DFT results

| Compound | Space group | System | Method | Result |
|---|---|---|---|---|
| Rh2ZrSi | Pnma | (122) surface | r2SCAN meta-GGA | E_surf 2.13 J/m² |
| Rb2ZnSnTe4 | I-42m | - | derived from AMSET without the carriers' screening of phonons (r2SCAN's bands fitted to HSE06's, with spin-orbit coupling), and from the phonons' Boltzmann equation (r2SCAN+rVV10) | dimensionless figure of merit at 900 K, optimized over hole concentration, with the phonon thermal conductivity scaled from 300 K 1.181 |
| Ag3Cd2 | Fdd2 | (111) surface | r2SCAN meta-GGA | E_surf 0.92 J/m² |
| ordered In0.25Ga0.75N | Cm | - | r2SCAN meta-GGA | calculated EP at the smallest direct gap 2.71 eV |
| Ba3Mo2O9 | R-3c | - | r2SCAN+rVV10 | maximum acousto-optic figure of merit M2 for longitudinal waves 4.84 10⁻¹⁵ s³/kg; max. Brillouin FOM (n⁷p²/ρv) 169.7 10⁻⁹ m² s/kg; dn_avg/dP 8.51 10⁻³ per GPa; maximum stress-optic constant C 12.8 per TPa |
| CaPb3Te4 | Cmmm | - | r2SCAN's bands fitted to HSE06's (with spin-orbit coupling) | bandgap of the input band structure (HSE06 with SOC) 0.32 eV |
| BaGaGe | P63/mmc | - | r2SCAN meta-GGA | root mean square Fermi velocity 4.96 10⁵ m/s; ωp (E ∥ a) 3.57 eV; plasma frequency along the b axis 3.57 eV; c-axis plasma frequency 2.29 eV |
| Sc5Pd4Si6 | Immm | - | r2SCAN meta-GGA | theoretical density 5.46 g/cm³; energy above the convex hull of competing phases -55 meV atom⁻¹; cohesive energy 5.30 eV/atom; density of states at the Fermi level 0.30 per eV per atom |